Computed values

formula	system	theory	remark	segregation energy at the most favorable segregation site, referenced to the lowest-energy bulk W site (negative means segregation is favorable) [eV]
Zn at the Σ3 (112)[1-10] coherent twin boundary in bcc W	areal solute density 1.36 atoms/nm²	r²SCAN	this method missed its lab check	-0.34